When HfO₂ (polar orthorhombic Pca2₁) doped with Al on 6.25% of the cation sublattice and charge-balanced by vacancies on 1.56% of O sites (single-domain (111) epitaxial film at +1% in-plane biaxial strain, single Hf₃₀Al₂O₆₃ SQS, 1 ∥ long axis, 3 ∥ polarization defined relative to the fluorite phase) is calculated with r2SCAN (remark: not checked against measurements), the elastic constant C11 is 277 GPa, the elastic constant C22 is 378 GPa, the elastic constant C33 is 396 GPa, the elastic constant C23 is 125 GPa, the elastic constant C13 is 76 GPa and the elastic constant C12 is 98 GPa. When the reaction SiO* → O* + Si* on Al/Sc-terminated Al3Sc(111) is calculated with r2SCAN+rVV10//rev-vdW-DF2 (remark: not checked against measurements), the reaction energy (each species adsorbed separately) is -1.54 eV. We ran r2SCAN on the Al_Cu–Ti_Cu defect pair in Cu (Fm3̄m) (cell with 108 lattice sites, actual separation 4.41 Å, nominal site separation 4.37 Å, 2 mutual host neighbours) and found that its shortest Ti-Cu distance is 2.56 Å and its displacement of Ti off the lattice site is 0.02 Å. We ran HSE06 on r2SCAN geometries on an H atom (of a hydroxyl; nearest O at 0.999 and 1.58 Å; its O has Zn at 1.98 Å (which has 5 O), In at 2.24 Å (5 O)) at interstitial H (charge -1; as a hydroxyl; nearest metals Zn at 2.4 Å, Zn at 2.4 Å, Zn at 2.5 Å, In at 2.7 Å and In at 3.0 Å) in amorphous In-Zn oxide (In:Zn = 1:1) (remark: such values missed their lab check, which had only other elements; a learned potential made the glass; it may ionize in a larger cell; metals trap two of the electrons, and in HSE06 such forms are almost never as stable as charge +1) and found that its quadrupole coupling C_Q of ²H is 0.192 MHz and its field-gradient asymmetry η is 0.09.